Formula; Case; Theory; Remark; Result
low-density amorphous InGaZnO4 (5.24 g/cm³); "Zn atom (bonded to 4 O; 3.70 Å from the defect) at interstitial H (charge -1; as a hydroxyl; nearest metals In at 2.6 Å, Zn at 2.6 Å, Ga at 3.0 Å, Ga at 3.0 Å and Ga at 3.1 Å)"; LAK on r²SCAN geometries; "such values missed their lab check; a learned potential made the glass; metals trap two of the electrons, and in HSE06 such forms are almost never as stable as charge +1"; electric quadrupole interaction constant C_Q(⁶⁷Zn) 25.9 MHz
amorphous In-Ga-Zn oxide (In:Ga:Zn = 2:1:1); "Zn atom (bonded to 4 O; 3.72 Å from the defect) at an O vacancy (charge +2; the missing O was bonded to 2 In and 1 Ga; nearest metals In at 2.2 Å, Ga at 2.7 Å, Zn at 2.7 Å, In at 2.7 Å and Zn at 3.0 Å)"; LAK on r²SCAN geometries; "such values missed their lab check; a learned potential made the glass"; electric quadrupole interaction constant C_Q(⁶⁷Zn) 19.6 MHz
amorphous In-Ga-Zn oxide (In:Ga:Zn = 2:1:2); "Zn atom (bonded to 4 O; 3.75 Å from the defect) at an O vacancy (charge 0; the missing O was bonded to 1 In, 1 Ga and 1 Zn; nearest metals Zn at 1.7 Å, In at 1.8 Å, Ga at 2.4 Å, Zn at 2.9 Å and In at 3.2 Å)"; LAK on r²SCAN geometries; "such values missed their lab check; a learned potential made the glass"; electric quadrupole interaction constant C_Q(⁶⁷Zn) -17.6 MHz
amorphous InGaZnO_x (In/Ga/Zn molar ratio 1/3/6); Zn atom (bonded to 4 O at 1.89 to 2.12 Å), non-defective cell, melt-quench realization 3; HSE06 on r²SCAN geometries; "such values missed their lab check; a learned potential made the glass"; electric quadrupole interaction constant C_Q(⁶⁷Zn) 26.0 MHz
amorphous oxide of In and Zn in the atomic ratio 1:3; "Zn atom (neighbours O at 1.98, 1.98 and 2.06 Å; H at 1.64 Å; nearest metal Zn at 2.88 Å; 1.64 Å from the defect) at an O vacancy holding two H (charge 0; as two H on metals; the missing O was bonded to 1 In and 3 Zn; nearest metals Zn at 2.1 Å, Zn at 2.1 Å, Zn at 2.3 Å, In at 2.3 Å and Zn at 3.2 Å)"; LAK on r²SCAN geometries; "such values missed their lab check; a learned potential made the glass"; "electric quadrupole interaction constant C_Q(⁶⁷Zn) 20.1 MHz; η_Q 0.58"
amorphous oxide of Ga and Zn in the atomic ratio 1:5; "Zn atom (bonded to 4 O; 2.96 Å from the defect) at interstitial H (charge -1; as a hydroxyl; nearest metals Zn at 2.5 Å, Zn at 2.6 Å, Zn at 2.7 Å, Zn at 3.0 Å and Zn at 3.0 Å)"; DFT (r2SCAN); "such values missed their lab check; a learned potential made the glass; it may ionize in a larger cell; metals trap two of the electrons, and in HSE06 such forms are almost never as stable as charge +1"; "electric quadrupole interaction constant C_Q(⁶⁷Zn) 27.6 MHz; η_Q 0.35"
amorphous InGaZnO_x (In/Ga/Zn molar ratio 5/1/3); Zn atom (bonded to 4 O at 1.92 to 1.99 Å), non-defective cell, melt-quench realization 1; HSE06 on r²SCAN geometries; "such values missed their lab check; a learned potential made the glass"; electric quadrupole interaction constant C_Q(⁶⁷Zn) -19.8 MHz
amorphous InGaZnO_x (In/Ga/Zn molar ratio 1/1/4); "Zn atom (bonded to 4 O; 3.44 Å from the defect) at an O vacancy holding one H (charge -1; as H on metal; the missing O was bonded to 1 In, 1 Ga and 2 Zn; nearest metals Zn at 1.6 Å, In at 1.6 Å, Zn at 2.1 Å, Zn at 2.4 Å and Ga at 2.9 Å)"; LAK on r²SCAN geometries; "such values missed their lab check; a learned potential made the glass; it may ionize in a larger cell; metals trap two of the electrons, and in HSE06 such forms are almost never as stable as charge +1; the sign means little, as η is near 1"; electric quadrupole interaction constant C_Q(⁶⁷Zn) -23.8 MHz
amorphous In-Ga-Zn oxide (In:Ga:Zn = 1:1:2); "Zn atom (bonded to 4 O; 3.14 Å from the defect) at interstitial H (charge -1; as H on metal; nearest metals In at 1.8 Å, In at 2.0 Å, In at 2.9 Å, Zn at 3.0 Å and Zn at 3.0 Å)"; HSE06 on r²SCAN geometries; "such values missed their lab check; a learned potential made the glass; usually not the lowest form at this charge; includes a lasting rearrangement of the glass"; electric quadrupole interaction constant C_Q(⁶⁷Zn) 30.4 MHz
amorphous InGaZnO_x (In/Ga/Zn molar ratio 5/1/6); "Zn atom (bonded to 4 O; 2.37 Å from the defect) at an O vacancy holding one H (charge +1; as H on metal; the missing O was bonded to 1 In and 3 Zn; nearest metals Zn at 1.8 Å, In at 2.1 Å, Zn at 2.4 Å, Zn at 2.4 Å and In at 3.6 Å)"; LAK on r²SCAN geometries; "such values missed their lab check; a learned potential made the glass"; electric quadrupole interaction constant C_Q(⁶⁷Zn) 27.2 MHz
amorphous InGaZnO_x (In/Ga/Zn molar ratio 1/3/2); Zn atom (bonded to 4 O at 1.90 to 2.07 Å), non-defective cell, melt-quench realization 4; r²SCAN with semicore states; "such values missed their lab check; a learned potential made the glass"; electric quadrupole interaction constant C_Q(⁶⁷Zn) 18.3 MHz
amorphous oxide of In and Zn in the atomic ratio 1:1; "Zn atom (neighbours O at 1.90, 1.93, 1.94 and 2.05 Å; nearest metal Zn at 2.81 Å; 3.14 Å from the defect) at interstitial H (charge +1; as a hydroxyl; nearest metals Zn at 2.3 Å, Zn at 2.5 Å, In at 2.7 Å, Zn at 2.7 Å and In at 2.9 Å)"; DFT (r2SCAN); "such values missed their lab check; a learned potential made the glass; includes a lasting rearrangement of the glass"; "electric quadrupole interaction constant C_Q(⁶⁷Zn) 26.8 MHz; η_Q 0.58"
amorphous InGaZnO_x (In/Ga/Zn molar ratio 3/1/2); Zn atom (bonded to 4 O at 1.90 to 2.02 Å), non-defective cell, melt-quench realization 6; DFT (r2SCAN); "such values missed their lab check; a learned potential made the glass"; "electric quadrupole interaction constant C_Q(⁶⁷Zn) -20.0 MHz; η_Q 0.71"
amorphous oxide of In and Zn in the atomic ratio 1:2; "Zn atom (bonded to 4 O; 3.66 Å from the defect) at interstitial H (charge +1; as a hydroxyl; nearest metals Zn at 2.3 Å, In at 2.6 Å, In at 2.8 Å, In at 2.9 Å and Zn at 3.2 Å)"; DFT (r2SCAN); "such values missed their lab check; a learned potential made the glass"; "electric quadrupole interaction constant C_Q(⁶⁷Zn) 15.2 MHz; η_Q 0.66"